Calculated properties

formula	space group	system	method	phonon resistivity ρ<sub>ph</sub> perpendicular to c at T = 300 K [μΩ-cm]	phonon-limited resistivity along the c axis at 300 K [μΩ-cm]	λ	electron mean free path at 300 K [nm]
TaV3Si2C2	P3m1	on the lattice of TaV3Ga2C2	PBEsol	21.76	75.06	0.524	4.088